First-principles data

beta-Si3N4 [P63/m], vacancy of N next to interstitial H, charge -3, spin 1/2, on the N site with 3 Si at a mean 1.74 Å, about Cs symmetry, nucleus: N with 3 Si at 1.71 to 1.83 Å, 3.63 Å from the atom with the most spin, mean of 2 alike / r2SCAN on HSE06 geometries / ¹⁴N quadrupole coupling constant e²qQ/h -2.25 MHz / ∫(ρ↑ − ρ↓) dV over the atom's Voronoi cell 0.045 electrons
wurtzite GaN [P63mc], Sb on Ga's site, charge +1, spin 1/2, about C3v symmetry, nucleus: N with 3 Ga at 1.97 Å and 1 Sb at 2.07 Å, 3.44 Å from the atom with the most spin, mean of 3 alike / r2SCAN on HSE06 geometries / ¹⁴N quadrupole coupling constant e²qQ/h 1.04 MHz / ∫(ρ↑ − ρ↓) dV over the atom's Voronoi cell 0.137 electrons
wurtzite AlN [P63mc], Mg on Al's site, charge 0, spin 1/2, about C3v symmetry, nucleus: N with 3 Al at 1.84 to 1.88 Å and 1 Mg at 1.99 Å, 3.33 Å from the atom with the most spin, mean of 3 alike / DD-PBE0 on HSE06 geometries (remark: the sign means little, as η is near 1) / ¹⁴N quadrupole coupling constant e²qQ/h -0.54 MHz